| formula | space group | case | functional | remark | result |
|---|---|---|---|---|---|
| monoclinic Sn2Se3 | Cc | - | r2SCAN+rVV10 | - | highest phonon frequency 254 cm-1; highest longitudinal phonon frequency at gamma 253 cm-1; mean phonon frequency 119 cm-1; Debye temperature of the mean phonon frequency 228 K; widest phonon gap 24 cm-1; zero point energy 22.1 meV/atom |
| cubic Ga3AlSb4 | P-43m | - | r2SCAN+rVV10 | - | rms displacement along one axis at 0 K (Ga) 0.045 Å; rms displacement along one axis at 0 K (Al) 0.054 Å; rms displacement along one axis at 0 K (Sb) 0.039 Å |
| rhombohedral Rb2Pb(SeO4)2 | R-3m | holes | r2SCAN + spin-orbit coupling | - | Seebeck coefficient at 900 K (doping 1e+18 per cm³) 789 μV/K; Seebeck coefficient at 900 K (doping 1e+19 per cm³) 591 μV/K; Seebeck coefficient at 900 K (doping 1e+20 per cm³) 392 μV/K; Seebeck coefficient at 900 K (doping 1e+21 per cm³) 189 μV/K |
| tetragonal ZnGaAlTe4 | I-4 | - | r2SCAN and r2SCAN+rVV10 | signs depend on the cell's orientation | Pockels coefficient (r41) -4.42 pm/V; Pockels coefficient (r63) -4.27 pm/V; Pockels coefficient (r51) 0.76 pm/V; Pockels coefficient (r13) 0.62 pm/V |
| monoclinic Cu2TiS3 | C2/m | - | r2SCAN | - | rms displacement at 298 K (Cu, a) 0.121 Å; rms displacement at 298 K (Cu, b) 0.142 Å; rms displacement at 298 K (Cu, c) 0.120 Å; rms displacement at 298 K (Ti, a) 0.088 Å; rms displacement at 298 K (Ti, b) 0.092 Å; rms displacement at 298 K (Ti, c) 0.094 Å |
| monoclinic GaNbO4 | C2/m | electrons | r2SCAN + spin-orbit coupling | - | highest power factor over relaxation time (300 K) 14 ×10¹⁰ W/(m K² s); highest power factor over relaxation time (600 K) 33 ×10¹⁰ W/(m K² s); highest power factor over relaxation time (900 K) 45 ×10¹⁰ W/(m K² s) |
| rhombohedral BaSrSeS | R3m | - | r2SCAN+rVV10 and r2SCAN | - | strongest infrared line 170 cm-1; strongest infrared line's intensity 519 km/mol; total infrared intensity 1123 km/mol; highest polar longitudinal frequency 253 cm-1 |
| monoclinic CuBSeS | Cc | - | r2SCAN | - | rms displacement along one axis (Se, 0 K) 3.7 pm; rms displacement along one axis (Se, 300 K) 7.1 pm |
| ZnIn2TeSe3 | P1 | - | r2SCAN+rVV10 | - | nearest neighbours (Zn–Se) 2.47 Å; nearest neighbours (In–Se) 2.60 Å; nearest neighbours (Zn–Te) 2.64 Å |
| Ag2CdZn3Ga2S8 | P1 | - | r2SCAN | signs depend on the cell's orientation | Pockels coefficient (r11) -2.74 pm/V; Pockels coefficient (r31) 1.30 pm/V; Pockels coefficient (r21) 1.27 pm/V; Pockels coefficient (r62) 1.23 pm/V; Pockels coefficient (r53) 1.15 pm/V; Pockels coefficient (r23) -0.32 pm/V |
| Ba5Pt2O9 | P321 | - | r2SCAN | - | highest phonon frequency 604 cm-1; mean phonon frequency 268 cm-1; Debye temperature of the mean phonon frequency 513 K; widest phonon gap 18 cm-1; zero point energy 49.7 meV/atom; isochoric specific heat at 298 K 0.276 J/(g K) |
| rhombohedral La2O3 | R-3c | at 300 kelvin | r2SCAN | - | lattice thermal conductivity (a) 5.7 W/(m K); lattice thermal conductivity (b) 5.7 W/(m K); lattice thermal conductivity (c) 4.6 W/(m K) |
| alpha-PbO2-type GeO2 | - | holes | HSE06 + spin-orbit coupling | - | highest power factor over relaxation time (300 K) 12 ×10¹⁰ W/(m K² s); highest power factor over relaxation time (600 K) 37 ×10¹⁰ W/(m K² s); highest power factor over relaxation time (900 K) 52 ×10¹⁰ W/(m K² s) |
| BaAg2ZnF8 | P-1 | - | r2SCAN | - | vibrational free energy (50 K) 40 meV/atom; vibrational free energy (100 K) 36 meV/atom; vibrational free energy (200 K) 20 meV/atom; vibrational free energy (298 K) -7 meV/atom; vibrational free energy (600 K) -129 meV/atom; vibrational free energy (1000 K) -350 meV/atom |
| half-Heusler LuNiSb | F-43m | - | r2SCAN + spin-orbit coupling | The undoped crystal's own electrons and holes change the coefficient by 10 μV/K or more up to 10¹⁸ per cm³ at 300 K, up to 10¹⁹ at 600 K and up to 10²⁰ at 900 K, and the second set's often at heavier doping and lower temperature too. Those values hang on the gap, and on giving electrons and holes the same relaxation time. HSE06 gives these bands a gap of 0.31 eV | undoped conductivity over relaxation time (300 K) 0.018 ×10¹⁸ per Ω m s; undoped conductivity over relaxation time (600 K) 0.83 ×10¹⁸ per Ω m s; undoped conductivity over relaxation time (900 K) 3.7 ×10¹⁸ per Ω m s |
| GeP2Se6 | R3 | at 600 K | r2SCAN+rVV10 | - | frequency below which heat is carried in 100 nm grains (50%) 39 cm-1; frequency below which heat is carried in 100 nm grains (90%) 70 cm-1 |